| compound | system | theory | remark | log10 of the rate constant (s⁻¹) for reaction from the adsorbed state at 300 °C | log10 of the rate constant (s⁻¹) for reaction from the adsorbed state at 400 °C |
|---|---|---|---|---|---|
| hydroxylated α-cristobalite SiO2(101) (single silanols, 4.9 OH/nm²) | reaction O-SiH2Me* + NH3 → O-SiHMe(NH2)* + H2 (co-reactant's ligand exchange; following O-H* + SiH3Me → O-SiH2Me* + H2; the grafted Si is bonded to one O of the surface), cell area 1.63 nm² | transition-state theory on r²SCAN+rVV10 | this method missed its lab check on barriers; a higher saddle may lie on the way | -0.2 | 1.4 |